When rhombohedral HfWMoC₂ (space group R3m, No. 160) is calculated with DFT (PBE), the V/N is 12.8 Å³ per atom.